Computed values

As₂CaIn₂ [#166] by r2SCAN-L → volume per atom 27 Å³ per atom
CrSe2 [Pa-3] by GGA-PBEsol → volume per atom 18 Å³ per atom
Si₂Ta₂Ti [#127] by GGA-PBEsol → volume per atom 15 Å³ per atom
Cu₂KO₂Rb [#38] by HSE12s → volume per atom 23 Å³ per atom
Cu₂In₅Sr [#12] by GGA-PBEsol → volume per atom 22 Å³ per atom
AuCu₂S₄Sb [#121] by GGA-PBEsol → volume per atom 20 Å³ per atom
CsKO2Cl [Cm] by BEEF-vdW → volume per atom 30 Å³ per atom
As₂Ga₄InP₃ [#160], ε_[112̄0] = +1.5%, uniaxial by r2SCAN meta-GGA → volume per atom 22 Å³ per atom